r2SCAN+rVV10 gives the etch step (*O)3SiF + HF(g) + NH3(g) → (*O)2SiF2 + *OH + NH3(g) (HF breaking the Si-O back bond, with NH3 as the proton's relay) on α-cristobalite SiO2(101) surface with a coverage of 4.9 F/nm² (simulation cell of 1.63 nm²) a length of the new silicon–fluorine bond in the reaction product of 1.58 angstrom and a length of the new oxygen–hydrogen bond in the reaction product of 0.97 angstrom.
r2SCAN+rVV10 gives the etch step (*N)2(*NH)Si(NH2) + HF(g) + H2O(g) → (*N)2(*NH)SiF + H2O(g) + NH3(g) (HF replacing NH2, with H2O as the proton's relay) on β-Si3N4(0001) terminated with 6.0 NH2/nm² and 6.0 NH/nm² (surface area of 1.50 nm² per cell) a r(Si–F) for the newly formed bond, product of 1.61 angstrom.